DFT results

- cubic Ti3Sn (space group Pm-3m), lutetium at the tin position, substitution level 1/8: BEEF-vdW density of states within about 0.4 eV of the Fermi level 1.483 states/eV per atom
- orthorhombic NiCu5 (space group Amm2), neutral copper antisite on the nickel site, 36-atom host supercell: HSE density of states within about 0.4 eV of the Fermi level 0.271 states/eV per atom
- Ta3NbCo8 (space group P-4m2), neutral Ta vacancy (next to 12 Co and 4 Ta), 24-atom cell: N12 density of states within about 0.4 eV of the Fermi level 1.597 states/eV per atom, spin polarisation near the Fermi level -12.93 %, net spin moment of the cell 5.449 μB, largest spin moment on one atom 0.442 μB
- trigonal Co7Ag5Cu2 (space group P3m1), gold at the copper position (site 1 of 2), 16.7% Au-doped: r²SCAN density of states within about 0.4 eV of the Fermi level 0.598 states/eV per atom, spin polarisation near the Fermi level -56.19 %, net spin moment of the cell 38.27 μB, largest spin moment on one atom 1.983 μB
- cubic InCoSb (space group F-43m), neutral indium-site vacancy, 24-atom host supercell: r²SCAN+rVV10 density of states within about 0.4 eV of the Fermi level 0.762 states/eV per atom
- 1T-VS2 (space group P-3m1): TM density of states within about 0.4 eV of the Fermi level 0.571 states/eV per atom, spin polarisation near the Fermi level 30.61 %, largest spin moment on one atom 0.821 μB
- LaCoIr (space group Imma), Pt substituting for Co, 25% Pt: PBEsol+SOC density of states within about 0.4 eV of the Fermi level 0.998 states/eV per atom
- monoclinic Ti4MoBi (space group C2/m), antimony at the bismuth position, substitution level 1/6: r²SCAN density of states within about 0.4 eV of the Fermi level 0.762 states/eV per atom
- tetragonal YRhInGa4 (space group P4/mmm): r²SCAN+SOC density of states within about 0.4 eV of the Fermi level 0.276 states/eV per atom
- monoclinic Ge7Si4C (space group Cm): GGA-PBEsol density of states within about 0.4 eV of the Fermi level 0.097 states/eV per atom
- NaCl-type scandium monosulfide, selenium at the sulfur position, substitution level 1/16: vdW-DF2 density of states within about 0.4 eV of the Fermi level 0.669 states/eV per atom
- tetragonal Au6In (space group P4/mmm), lead at the indium position, substitution level 1/4: GGA-PBEsol density of states within about 0.4 eV of the Fermi level 0.320 states/eV per atom
- orthorhombic Ag3Au5Ga6 (space group Amm2): r²SCAN density of states within about 0.4 eV of the Fermi level 0.331 states/eV per atom
- hexagonal titanium(II) sulfide (space group P-6m2), phosphorus at the sulfur position, substitution level 1/27: GFN1-xTB (tight binding) density of states within about 0.4 eV of the Fermi level 2.599 states/eV per atom
- tetragonal Fe4CoPd2Ni (space group I4/mmm): WC density of states within about 0.4 eV of the Fermi level 0.917 states/eV per atom, spin polarisation near the Fermi level -42.23 %, largest spin moment on one atom 2.753 μB
- TaMoIr2 (space group P4/mmm): r²SCAN density of states within about 0.4 eV of the Fermi level 0.725 states/eV per atom
- tetragonal Ba2AgIn7 (space group P-4m2), neutral indium-site vacancy (site 3 of 5), 30-atom host supercell: HSEsol density of states within about 0.4 eV of the Fermi level 0.337 states/eV per atom
- trigonal Au2Ag7InSn2 (space group P3m1), neutral indium-site vacancy, 48-atom host supercell: HSEsol density of states within about 0.4 eV of the Fermi level 0.264 states/eV per atom
- Ba2S (space group P4/nmm), neutral Ba interstitial, 24-atom cell: HISS density of states within about 0.4 eV of the Fermi level 0.603 states/eV per atom
- cubic ZrNbAl4 (space group F-43m): revTPSS density of states within about 0.4 eV of the Fermi level 0.426 states/eV per atom
- hexagonal Ni2Cu3Al3 (space group P-62m): HSE density of states within about 0.4 eV of the Fermi level 0.218 states/eV per atom
- orthorhombic Ag5In3 (space group Cmmm), aluminum at the indium position (next to 8 Ag and 4 In), substitution level 1/12: r²SCAN+SOC density of states within about 0.4 eV of the Fermi level 0.296 states/eV per atom
- tetragonal ordered La4As2.5P0.5 (space group I-4), potassium at the lanthanum position (9-fold site), substitution level 1/16: HSE density of states within about 0.4 eV of the Fermi level 0.659 states/eV per atom
- monoclinic BaPt2Sb2 (space group C2/m), neutral antimony-site vacancy (4-fold site), 40-atom host supercell: HSE03 density of states within about 0.4 eV of the Fermi level 0.413 states/eV per atom